Simulation summary

With transition-state theory on RPBE with r²SCAN+rVV10's prefactor, we obtain for a single Pd adatom at a densely packed step edge of Pt(100) (remark: the same calculation in r2SCAN+rVV10 missed its lab check on barriers) a rate per path of descending the step by a hop (25 °C) of 0.025 s⁻¹, a rate per path of descending the step by a hop (100 °C) of 17 s⁻¹, a rate per path of descending the step by a hop (250 °C) of 28000 s⁻¹ and a rate per path of descending the step by a hop (400 °C) of 1.7e+06 s⁻¹.